crystal  symmetry  functional  result
Sc3CAs  Cmcm  r2SCAN  stiffness matrix element C11 227 GPa; stiffness matrix element C12 59.0 GPa; stiffness matrix element C13 57.4 GPa; stiffness matrix element C22 142 GPa; stiffness matrix element C23 80.6 GPa; stiffness matrix element C33 228 GPa
V2Cr6Mn  C2/m  r2SCAN  formation energy -0.03 eV atom⁻¹
Ba2Ca(HPO4)2(H2PO4)2  P21/c  r2SCAN  calculated Eg^dir 6.30 eV
SnInCdBr5  C2/c  r2SCAN+rVV10  average Bader charge of Cd 1.03 e; average Bader charge of In 0.77 e; average Bader charge of Sn 1.21 e; average Bader charge of Br -0.60 e
Bi2Mn2Ca  P2_1/m  r2SCAN  closest Mn–Bi contact distance 2.77 Å; closest Ca–Bi contact distance 3.23 Å
GaZr2Ge  P2_1/m  r2SCAN  mean Zr Bader volume 16.0 Å^3; mean Ga Bader volume 20.9 Å^3; mean Ge Bader volume 22.8 Å^3
Cs5IBr4  Immm  r2SCAN+rVV10  average Bader charge of Cs 0.83 e; average Bader charge of I -0.80 e; average Bader charge of Br -0.84 e
CuNiTe2  P-4m2  r2SCAN+rVV10  atomic volume 21.5 A^3/atom